DFT results

Rb3SnS3 in C2/m
functional: r2SCAN + SOC
spin-splitting energy ΔE (VB): 0.00 meV
valence-band linear Rashba/Dresselhaus spin-splitting coefficient: 0.00 eV Å
spin splitting ΔCB: 0.00 meV
spin-splitting coefficient αCB: 0.00 eV Å

C6H18MgN4O12S2 in P-1
functional: r2SCAN + SOC
spin-splitting energy ΔE (VB): 0.00 meV
valence-band linear Rashba/Dresselhaus spin-splitting coefficient: 0.00 eV Å
spin splitting ΔCB: 0.00 meV
spin-splitting coefficient αCB: 0.00 eV Å

C6H9N3O5S in Cc
functional: r2SCAN + SOC
spin-splitting energy ΔE (VB): 1 meV
spin splitting ΔCB: 0.00 meV

K2Ga4O7 in P-31m
functional: r2SCAN + SOC
spin-splitting energy ΔE (VB): 0.00 meV
valence-band linear Rashba/Dresselhaus spin-splitting coefficient: 0.00 eV Å
spin splitting ΔCB: 0.00 meV
spin-splitting coefficient αCB: 0.00 eV Å

HgThF6 in Fm-3m
functional: r2SCAN + SOC
spin-splitting energy ΔE (VB): 0.00 meV
valence-band linear Rashba/Dresselhaus spin-splitting coefficient: 0.00 eV Å
spin splitting ΔCB: 0.00 meV
spin-splitting coefficient αCB: 0.00 eV Å

Rb2Sn2SbAs in P3m1
functional: r2SCAN + SOC
spin-splitting energy ΔE (VB): 85 meV
spin splitting ΔCB: 41 meV
spin-splitting coefficient αCB: 0.89 eV Å

K2(H6TeO6)(SeO4) in C2/c
functional: r2SCAN + SOC
spin-splitting energy ΔE (VB): 0.00 meV
valence-band linear Rashba/Dresselhaus spin-splitting coefficient: 0.00 eV Å
spin splitting ΔCB: 0.00 meV
spin-splitting coefficient αCB: 0.00 eV Å

C5H9NO2PbS in P2_1
functional: r2SCAN + SOC
spin-splitting energy ΔE (VB): 9 meV
spin splitting ΔCB: 120 meV

RbAu2PS4 in I222
functional: r2SCAN + SOC
spin-splitting energy ΔE (VB): 36 meV
valence-band linear Rashba/Dresselhaus spin-splitting coefficient: 0.27 eV Å
spin splitting ΔCB: 76 meV

Ba2HCl3 in Ibam
functional: r2SCAN + SOC
spin-splitting energy ΔE (VB): 0.00 meV
valence-band linear Rashba/Dresselhaus spin-splitting coefficient: 0.00 eV Å
spin splitting ΔCB: 0.00 meV
spin-splitting coefficient αCB: 0.00 eV Å

BOYS in R-3
functional: r2SCAN + SOC
spin-splitting energy ΔE (VB): 0.00 meV
valence-band linear Rashba/Dresselhaus spin-splitting coefficient: 0.00 eV Å
spin splitting ΔCB: 0.00 meV
spin-splitting coefficient αCB: 0.00 eV Å

cadmium(II) sulfide in I4/m
functional: r2SCAN + SOC
spin-splitting energy ΔE (VB): 0.00 meV
valence-band linear Rashba/Dresselhaus spin-splitting coefficient: 0.00 eV Å
spin splitting ΔCB: 0.00 meV
spin-splitting coefficient αCB: 0.00 eV Å

calcium disulfate in P-1
functional: r2SCAN + SOC
spin-splitting energy ΔE (VB): 0.00 meV
valence-band linear Rashba/Dresselhaus spin-splitting coefficient: 0.00 eV Å
spin splitting ΔCB: 0.00 meV
spin-splitting coefficient αCB: 0.00 eV Å

Li2Nb4O11 in C2/c
functional: r2SCAN + SOC
spin-splitting energy ΔE (VB): 0.00 meV
valence-band linear Rashba/Dresselhaus spin-splitting coefficient: 0.00 eV Å
spin splitting ΔCB: 0.00 meV
spin-splitting coefficient αCB: 0.00 eV Å

C4H6LiN3O6 in P-1
functional: r2SCAN + SOC
spin-splitting energy ΔE (VB): 0.00 meV
valence-band linear Rashba/Dresselhaus spin-splitting coefficient: 0.00 eV Å
spin splitting ΔCB: 0.00 meV
spin-splitting coefficient αCB: 0.00 eV Å

C4H16Cl4N2O2Pd in P2_1/c
functional: r2SCAN + SOC
spin-splitting energy ΔE (VB): 0.00 meV
valence-band linear Rashba/Dresselhaus spin-splitting coefficient: 0.00 eV Å
spin splitting ΔCB: 0.00 meV
spin-splitting coefficient αCB: 0.00 eV Å

Rb2SeS in Cmcm
functional: r2SCAN + SOC
spin-splitting energy ΔE (VB): 0.00 meV
valence-band linear Rashba/Dresselhaus spin-splitting coefficient: 0.00 eV Å
spin splitting ΔCB: 0.00 meV
spin-splitting coefficient αCB: 0.00 eV Å

KLiZrCl6 in P-31c
functional: r2SCAN + SOC
spin-splitting energy ΔE (VB): 0.00 meV
valence-band linear Rashba/Dresselhaus spin-splitting coefficient: 0.00 eV Å
spin splitting ΔCB: 0.00 meV
spin-splitting coefficient αCB: 0.00 eV Å

MgTe in I4/m
functional: r2SCAN + SOC
spin-splitting energy ΔE (VB): 0.00 meV
valence-band linear Rashba/Dresselhaus spin-splitting coefficient: 0.00 eV Å
spin splitting ΔCB: 0.00 meV
spin-splitting coefficient αCB: 0.00 eV Å

platinum(IV) pyrophosphate in P2_1/c
functional: r2SCAN + SOC
spin-splitting energy ΔE (VB): 0.00 meV
valence-band linear Rashba/Dresselhaus spin-splitting coefficient: 0.00 eV Å
spin splitting ΔCB: 0.00 meV
spin-splitting coefficient αCB: 0.00 eV Å

Y2SnSe4 in Cmcm
functional: r2SCAN + SOC
spin-splitting energy ΔE (VB): 0.00 meV
valence-band linear Rashba/Dresselhaus spin-splitting coefficient: 0.00 eV Å
spin splitting ΔCB: 0.00 meV
spin-splitting coefficient αCB: 0.00 eV Å

YInSe3 in P2_1/m
functional: r2SCAN + SOC
spin-splitting energy ΔE (VB): 0.00 meV
valence-band linear Rashba/Dresselhaus spin-splitting coefficient: 0.00 eV Å
spin splitting ΔCB: 0.00 meV
spin-splitting coefficient αCB: 0.00 eV Å

PHSF2 in P2_1/c
functional: r2SCAN + SOC
spin-splitting energy ΔE (VB): 0.00 meV
valence-band linear Rashba/Dresselhaus spin-splitting coefficient: 0.00 eV Å
spin splitting ΔCB: 0.00 meV
spin-splitting coefficient αCB: 0.00 eV Å

pectolite (NaCa2Si3O8(OH))
functional: r2SCAN + SOC
spin-splitting energy ΔE (VB): 0.00 meV
valence-band linear Rashba/Dresselhaus spin-splitting coefficient: 0.00 eV Å
spin splitting ΔCB: 0.00 meV
spin-splitting coefficient αCB: 0.00 eV Å

La5C2I9 in P-1
functional: r2SCAN + SOC
spin-splitting energy ΔE (VB): 0.00 meV
valence-band linear Rashba/Dresselhaus spin-splitting coefficient: 0.00 eV Å
spin splitting ΔCB: 0.00 meV
spin-splitting coefficient αCB: 0.00 eV Å

Rb2ReH9 in P-62m
functional: r2SCAN + SOC
spin-splitting energy ΔE (VB): 1 meV
spin splitting ΔCB: 0.00 meV

C8H5F3O2 in P2_1/c
functional: r2SCAN + SOC
spin-splitting energy ΔE (VB): 0.00 meV
valence-band linear Rashba/Dresselhaus spin-splitting coefficient: 0.00 eV Å
spin splitting ΔCB: 0.00 meV
spin-splitting coefficient αCB: 0.00 eV Å

Rb2Sr(SeO3)2 in R-3m
functional: r2SCAN + SOC
spin-splitting energy ΔE (VB): 0.00 meV
valence-band linear Rashba/Dresselhaus spin-splitting coefficient: 0.00 eV Å
spin splitting ΔCB: 0.00 meV
spin-splitting coefficient αCB: 0.00 eV Å

AgAuF4 in Fddd
functional: r2SCAN + SOC
spin-splitting energy ΔE (VB): 0.00 meV
valence-band linear Rashba/Dresselhaus spin-splitting coefficient: 0.00 eV Å
spin splitting ΔCB: 0.00 meV
spin-splitting coefficient αCB: 0.00 eV Å

RbY2AgS4 in Cmcm
functional: r2SCAN + SOC
spin-splitting energy ΔE (VB): 0.00 meV
valence-band linear Rashba/Dresselhaus spin-splitting coefficient: 0.00 eV Å
spin splitting ΔCB: 0.00 meV
spin-splitting coefficient αCB: 0.00 eV Å

C13H22O2 in P2_1
functional: r2SCAN + SOC
spin-splitting energy ΔE (VB): 0.00 meV
spin splitting ΔCB: 0.00 meV

Rb3Na(TeO3)2 in P-3m1
functional: r2SCAN + SOC
spin-splitting energy ΔE (VB): 0.00 meV
valence-band linear Rashba/Dresselhaus spin-splitting coefficient: 0.00 eV Å
spin splitting ΔCB: 0.00 meV
spin-splitting coefficient αCB: 0.00 eV Å